{"formula": "a-InGaZnO4 (low density, 5.24 g/cc)", "case": "O atom (bonded to 2 In and 1 Zn; 2.90 Å from the defect) at an O vacancy holding one H (charge +1; as H on metal; the missing O was bonded to 1 In, 2 Ga and 1 Zn; nearest metals Ga at 2.0 Å, Ga at 2.0 Å, Zn at 2.1 Å, In at 2.4 Å and Zn at 3.7 Å)", "xc": "HSE06 on r²SCAN geometries", "remark": "such values missed their lab check; a learned potential made the glass; the structure isn't a minimum in HSE06", "¹⁷O quadrupole coupling C_Q (eQV_zz/h) [MHz]": 4.11}